Computed values

formula & symmetry & system & functional & result \\
\hline
Ba8PdPtAg2 & P2/m & - & r2SCAN & Ranganathan–Ostoja-Starzewski anisotropy index 0.51 \\
FePt2Ag & R-3m & - & r²SCAN + spin-orbit coupling & MCA constant -0.98 MJ/m³; MCA energy -0.37 meV per magnetic atom \\
Mg5Au & Cmcm & 197Au Mössbauer spectrum & r2SCAN & quadrupole splitting ΔE_Q of Au 1.73 mm/s; principal EFG component V_zz at the Au site 16.2 ×10²¹ V/m²; asymmetry parameter of the electric field gradient at Au 0.20 \\
La4AuC & C2/c & - & r2SCAN & principal EFG component V_zz at the Au site -11.3 ×10²¹ V/m²; asymmetry parameter of the electric field gradient at Au 0.90; Au NQCC (absolute value) 150 MHz; highest Au NQR frequency 84.6 MHz \\
β-WO3 & Pbcn & point defect Mo_W, in the growth limit that most favours this defect & r²SCAN with HSE06 band edges & defect formation energy ΔH_D,q (q = 0, E_F = E_V) 0.08 eV; defect formation energy ΔH_D,q (q = -1, E_F = E_V) 3.22 eV; defect formation energy ΔH_D,q (q = -2, E_F = E_V) 6.37 eV \\
La5FePb3 & P63/mcm & - & r2SCAN & magnetic Curie temperature 522 K; MFA critical temperature T_c 696 K; θ_CW 696 K; magnon bandwidth W 242 meV \\
SrAlOsO6 & P312 & 189Os Mössbauer spectrum & r2SCAN & Mössbauer quadrupole coupling of osmium -24.76 mm/s; principal EFG component V_zz at the Os site -34.8 ×10²¹ V/m²; asymmetry parameter of the electric field gradient at Os 0.10 \\
Ca3Pu2TiN6 & Cm & - & r2SCAN & formation energy per atom -1.5 eV/atom \\